| crystal | symmetry | system | theory | remark | calculated gap at face [eV] |
|---|---|---|---|---|---|
| rhombohedral WY6O12 (11-20) surface | R-3 | outermost layer Y, subsurface O | DFT (r2SCAN) | - | 3.16 |
| monoclinic Cs2RbFeC6N6 (001) surface | P21/c | outermost layer N (out of CsN), subsurface Cs (out of CsN) and C | DFT (r2SCAN) | - | 0.76 |
| tetragonal PtCs2Cl4 (111) surface | P4/mmm | outermost layer Cl, subsurface Cs2PtCl2 | r2SCAN+rVV10 | - | 2.10 |
| monoclinic Ru3Sr2O8 (100) surface | C2/m | outermost layer Sr, subsurface 4 O | DFT (r2SCAN) | The ionisation energy lies outside the usual range, so it may be wrong | 0.50 |
| orthorhombic GaAsO4 (001) surface | C2221 | outermost layer half a layer of Ga, subsurface O | DFT (r2SCAN) | - | 3.54 |
| rhombohedral GaCdAsS (11-20) surface | R3m | outermost layer GaCdAsS, subsurface GaCdAsS | DFT (r2SCAN) | - | 1.00 |
| BaCa2Te3 | P-3m1 | (10-11) surface, ending in half a plane of Te over Ca, Te and Ba | r2SCAN+rVV10 | - | 1.73 |
| monoclinic PdGeSeS2 (100) surface | C2/m | outermost layer S, subsurface S and Pd | r2SCAN+rVV10 | - | 1.24 |
| rock-salt PbTe (210) surface | - | outermost layer PbTe, subsurface PbTe | r2SCAN+rVV10 | - | 1.02 |
| trigonal AlGeO3 (0001) surface | P-31m | outermost layer Ge, subsurface 3 O | DFT (r2SCAN) | - | 0.00 |
| tetragonal Pt2BaS3 (100) surface | P41212 | outermost layer Pt, subsurface S | DFT (r2SCAN) | - | 0.11 |
| orthorhombic Fe4O5 (130) surface | Cmcm | outermost layer half a layer of FeO, subsurface FeO, O, Fe, O, FeO and FeO | r2SCAN+U | - | 0.60 |
| monoclinic SnY2Se4 (100) surface | C2/m | outermost layer half a layer of Sn, subsurface Se | r2SCAN+rVV10 | - | 0.92 |
| monoclinic CaNbP2O8 (11-1) surface | C2/m | outermost layer half a layer of CaO2, subsurface O | DFT (r2SCAN) | - | 0.88 |
| H5As3O10 | P-1 | (111) surface, ending in H over half a plane of O, half a plane of O and O | r2SCAN+rVV10 | - | 3.53 |
| monoclinic AlLaBaTe4 (010) surface | P21/m | outermost layer Te, subsurface BaLaAlTe2 | r2SCAN+rVV10 | - | 0.98 |
| Ca4Nb2O9 | P21/c | (10-3) surface, ending in O over CaNb2O4 | DFT (r2SCAN) | - | 3.72 |
| monoclinic CsTaP2O8 (001) surface | C2/m | outermost layer half a layer of Cs, subsurface O | DFT (r2SCAN) | - | 3.98 |
| hexagonal CuCaAs (0001) surface | P63/mmc | outermost layer half a layer of Ca, subsurface CuAs | DFT (r2SCAN) | The ionisation energy lies outside the usual range, so it may be wrong | 0.00 |
| monoclinic MoAlCa2O6 (001) surface | P21/c | outermost layer half a layer of Ca2O2, subsurface 2 O | r2SCAN+U | - | 0.72 |
| CuIn2PSe2 | I-4m2 | (116) surface, ending in Se over CuIn2P | r2SCAN+rVV10 | - | 0.12 |
| monoclinic CrMnY2O6 (010) surface | P21/c | outermost layer 2 O, subsurface Y, pattern: 1 of 2 that end so | r2SCAN+U | - | 1.12 |
| triclinic Al2Si4O12 (001) surface | P-1 | outermost layer 2 O, subsurface O | r2SCAN+rVV10 | - | 3.86 |
| monoclinic ordered GeSe0.5S0.5 (101) surface | P21/m | outermost layer Ge, subsurface Ge | r2SCAN+rVV10 | - | 1.08 |